GGA-PBEsol gives a neutral Te-on-Se antisite (site 2 of 2) in Pb7S2Se3Te2 in P-1 (28-atom cell, from the pure elements) an energy of formation of 0.49 eV.

PET-OMat-S (machine-learned potential) gives a neutral As vacancy in CsNaPtAs2 in C2/c (30-atom cell, from the pure elements) an energy of formation of 1.19 eV.

r²SCAN gives a neutral Cr vacancy in FrK$_{2}$CrO$_{4}$ in I-42m (32-atom supercell, referenced to the pure elements) an energy of formation of 11.56 eV.

HSE gives a neutral F vacancy in RbLiPdF6 in P312 (27-atom cell, from the pure elements) an energy of formation of 2.31 eV.

HSE gives a neutral Zr-on-Sb antisite in Zr6IrSb2 in P31m (27-atom cell, from the pure elements) (remark: doubtful: it includes the strain energy of another functional's geometry) an energy of formation of 3.45 eV.

SCAN predicts that a neutral Cl vacancy in Sb3O4Cl in P2/c (32-atom cell, from the pure elements) (remark: doubtful: it includes the strain energy of another functional's geometry) has an energy of formation of 3.42 eV.

DFT-LDA predicts that a neutral Co vacancy in Ti$_{3}$Co$_{2}$Ga$_{3}$ in P31m (24-atom supercell, referenced to the pure elements) (remark: doubtful: it includes the strain energy of another functional's geometry) has an energy of formation of 1.49 eV.

MS-B86bl gives a neutral Pt vacancy (next to 4 Ni and 8 Pt) in CrPt$_{6}$Ni in P4/mmm (32-atom supercell, referenced to the pure elements) (remark: doubtful: it includes the strain energy of another functional's geometry) an energy of formation of 2.26 eV.